First-principles data

| formula | space group | functional | enthalpy of formation [eV per atom] |
|---|---|---|---|
| tetragonal Cd<sub>12</sub>Ge<sub>17</sub>B<sub>8</sub>O<sub>58</sub> | P-4 | r2SCAN0 | -1.9 |